DFT results

| Compound | Space group | Case | Method | Remark | Result |
|---|---|---|---|---|---|
| ZrTi2SnS8 | C2/m, #12 | +3% shear strain between [010] and [001] | GFN1-xTB (tight binding) | - | density of states within about 0.4 eV of the Fermi level 0.501 states/eV per atom; energy relative to the unstrained cell 0.823 meV/atom; shear stress 0.427 GPa |
| Cu2HgSnSe4 | I-4, #82 | - | r²SCAN+rVV10 | doubtful: it includes the strain energy of another functional's geometry | formation energy -0.32 eV per atom |